DFT results

| Crystal | Symmetry | System | Method | Remark | Surface energy per unit area [J/m2] |
|---|---|---|---|---|---|
| orthorhombic perovskite NbSrO$_{3}$ | - | (100) surface, 5.7 Å film | r²SCAN+rVV10 | - | 1.5 |
| AuO | #88 | (110) surface, 12.0 Å film | MS0 | doubtful: it includes the strain energy of another functional's geometry | 0.6 |